First-principles data

Calculations on GdGaO₃ in Pm3̄m, #221 with HSE06+BSE (remark: doubtful) yield an exciton binding energy (lowest direct state) of 0.672 eV, a photon energy of the first optically allowed exciton resonance of 3.592 eV, an optical absorption threshold at 10 per micron of 3.550 eV, a reflectivity at 589 nm of 13.91 % and a refractive index n (λ = 589 nm) of 2.190.
Calculations on AlSe in P6₃mc, #186 (lattice fixed to that of GaSe) with HSE06+D3(BJ) yield a calculated lowest direct band-gap energy E_dir of 2.777 eV.